{"formula": "Mg₆YAg₄", "sg": "P-6m2", "case": "neutral V_Mg defect (4-fold site), 33-atom supercell, elemental reference states", "xc": "DFT (LDA)", "remark": "doubtful: it includes the strain energy of another functional's geometry", "defect formation enthalpy ΔH_f [eV]": 1.47}
{"formula": "InBiS", "case": "I_S defect in a sheet, 1 out of 12", "xc": "DFT-r2SCAN", "unit cell dimension a [Å]": 4.125, "lattice constant b [Å]": 7.980, "separation of the outermost nuclei along the surface normal [Å]": 3.813, "average distance from the dopant site to its 3 nearest neighbors [Å]": 3.153, "relative variation of the area per atom [%]": 1.331}